With MACE-MPA-0 (machine-learned potential), we obtain for Sn6SiO8 (F-43m, #216) a lowest zone-center optical phonon frequency (negative if imaginary) of -46.70 cm^-1.